Simulation summary

[r2SCAN] interstitial-type O defect near the boundary of non-crystalline La₂O₃ on non-crystalline SiO₂, 2.7 Å into the amorphous La2O3 from interface 1, bonded to 2 La + 1 O at charge 0, bonded to 3 La + 1 Si at charge -2 (remark: one site in one model; a metastable level in HSE06; the same calculation in HSE06 missed its lab check): (0/-1) charge transition level above the VBM of amorphous La₂O₃ = 1.04 eV